| crystal | symmetry | system | method | density of states within about 0.2 eV of the Fermi level [states/eV per atom] | spin polarisation near the Fermi level [%] | largest spin moment on one atom [μB] |
|---|---|---|---|---|---|---|
| NiCo5 | #10 | in the NiCu5 lattice | BEEF-vdW | 1.200 | -76.54 | 1.740 |